Computed values

AlH2(hfac) adsorbed on Al/Cu-terminated η2-CuAl(001) (axes b < c < a) (hfac: hexafluoroacetylacetonate) was studied in rev-vdW-DF2, where its longest Al-O bond length within the adsorbate equals 1.97 Å, its longest O-C bond length within the adsorbate equals 1.45 Å, its longest C-C bond length within the adsorbate equals 1.52 Å and its longest C-F bond length within the adsorbate equals 1.37 Å.